Computed values

Calculations on Mg2BiNbN4 (I-4m2) with PET-OMat-S (machine-learned potential) yield a cell volume per atom of 12.4 A^3/atom. With MEAM (force field), we obtain for CoFe2Ni (P4mm) a cell volume per atom of 11.4 A^3/atom.